compound & case & functional & remark & result \\
\hline
Ni/Si-terminated L12 Ni3Si(100) with a flat, clean surface & (1×1) surface cell & PBEsol + Boltzmann transport & the same calculation in r2SCAN missed its lab check on pure metals & diffuseness 1 - p of electron scattering (share of drift momentum lost, 0 if specular) 0.014; added resistivity times thickness per surface of a thick film 0.51 μΩ cm nm; diffuseness 1 - p of electron scattering (share of drift momentum lost, 0 if specular) (before relaxation) 0.009; added resistivity times thickness per surface of a thick film (if it were fully diffuse) 35.36 μΩ cm nm \\
Co/Si-terminated B20 CoSi(210) with a flat, clean surface & cut with its top layer 0.18 Å above the next (Co/Si) layer, termination variant 1, primitive surface cell & PBEsol + Boltzmann transport & the same calculation in r2SCAN missed its lab check on pure metals; leaves out conduction by topological surface states; a lower electronic state was found but not used & diffuseness 1 - p of electron scattering (share of drift momentum lost, 0 if specular) 0.312; added resistivity times thickness per surface of a thick film (averaged over current directions) 57.71 μΩ cm nm; added resistivity times thickness per surface of a thick film (current along [001]) 28.88 μΩ cm nm; added resistivity times thickness per surface of a thick film (current along [1-20]) 86.13 μΩ cm nm; diffuseness 1 - p of electron scattering (share of drift momentum lost, 0 if specular) (before relaxation) 0.293; added resistivity times thickness per surface of a thick film (if it were fully diffuse) 184.86 μΩ cm nm \\
Al-terminated θ-CuAl2(110) under a thin melt-quenched Si3N4 layer & layer of 47 atoms per nm², mean of 2 samples, cut with its top layer 1.35 Å above the next (Al) layer, termination variant 1, 163 Å² surface cell & PBEsol + Boltzmann transport & the same calculation in r2SCAN missed its lab check on pure metals; a learned potential made the layer & diffuseness 1 - p of electron scattering (share of drift momentum lost, 0 if specular) 0.753; added resistivity times thickness per surface of a thick film (averaged over current directions) 9.41 μΩ cm nm; added resistivity times thickness per surface of a thick film (current along [001]) 8.75 μΩ cm nm; added resistivity times thickness per surface of a thick film (current along [1-10]) 10.07 μΩ cm nm \\
Mo-terminated A15 Mo3Si(111) with a flat, clean surface & primitive surface cell & r²SCAN + Boltzmann transport & this method missed its lab check on pure metals & diffuseness 1 - p of electron scattering (share of drift momentum lost, 0 if specular) 1.124; added resistivity times thickness per surface of a thick film 18.84 μΩ cm nm; diffuseness 1 - p of electron scattering (share of drift momentum lost, 0 if specular) (before relaxation) 1.145; added resistivity times thickness per surface of a thick film (if it were fully diffuse) 16.76 μΩ cm nm \\